Computed values

At the LDA (VWN) level, Cd4SSe3 in P-43m shows a theoretical smallest direct gap of 0.382 eV.

According to DFT (PBEsol), Al5N2PAs2 in R3m (at 2 GPa) (remark: without LO-TO splitting) has an ω$_{max}$(Γ) of 692 cm^-1.

At the HISS level, ZrNiCuAl in P6$_{3}$mc shows a cell volume per atom of 14.8 Å³ per atom.

According to DFT (PBEsol), SrCuGa in P6$_{3}$/mmc has a cell volume per atom of 22.9 Å³ per atom.

At the DFT (PBEsol) level, Cr$_{2}$FeAl in Pmmm (+2.4% equibiaxial strain in (001)) (remark: doubtful) shows a density of states within about 0.2 eV of the Fermi energy of 0.869 states/eV per atom, an avg. Fermi velocity v$_{F}$ of 2.270 10⁵ m/s, a DOS spin polarization near E$_{F}$ of -69.51 %, a largest local magnetic moment (spin contribution) of 1.454 Bohr magnetons, a strain-induced change in total energy of 14.92 meV/atom and an average in-plane normal stress (+ tensile, − compressive) of 8.230 GPa.

At the Stillinger-Weber (force field) level, ordered Cd$_{0.4}$Hg$_{0.6}$Te in R3m (-3% equibiaxial strain in (0001)) shows a strain-induced change in total energy of 14.52 meV/atom and an average in-plane normal stress (+ tensile, − compressive) of -2.355 GPa.

According to DFT (PBEsol), PdCuSbO in P4/nmm has a c$_{33}$ of 89.82 GPa, a c$_{44}$ of 3.40 GPa and a ν (Hill average) of 0.439.

According to DFT (LDA), PbHgSSe in P3m1 has a cell volume per atom of 26.8 Å³ per atom.

According to DFT (r2SCAN), CdTe in R3m has a lowest zone-center optical phonon frequency (negative if imaginary) of 21.12 cm^-1.

According to hybrid DFT (HSE06), Rb3VSe4 in I-43m has a theoretical VBM–CBM gap of 2.16 eV.

At the TPSSh level, Mg3ZnSe4 in Cmmm shows a theoretical smallest direct gap of 1.489 eV.

According to hybrid DFT (HSE06), Ti$_{2}$VAg in P4$_{2}$/mmc has a cell volume per atom of 15.7 Å³ per atom.